Computed values

Formula & Case & Functional & Remark & Conductivity effective mass along a for the undoped host with rigid bands filled to the same electron concentration [m0] & Optical effective mass along b of the undoped host in the rigid-band approximation at the same electron concentration [m0] & Drude effective mass in the c direction of the dopant-free host with the same number of electrons in rigid bands [m0] \\
\hline
MgZnO2:Si (space group Pmc2₁) with Si substituting 12.5% of Mg, [Si_Mg] = 2.6×10²¹ cm⁻³ & chemically ordered alloy, periodic neutral impurities, r2SCAN lattice of the undoped host, spin-orbit coupling neglected & HSE06 on r2SCAN geometries & this method missed its lab check & 0.700 & 0.746 & 0.678 \\
MgZnO2:In (space group Pmc2₁) with In substituting 6.25% of Mg, [In_Mg] = 1.3×10²¹ cm⁻³ & chemically ordered alloy, periodic neutral impurities, r2SCAN lattice of the undoped host, spin-orbit coupling neglected & LAK on r2SCAN geometries & the same calculation in HSE06 missed its lab check & 0.496 & 0.514 & 0.505 \\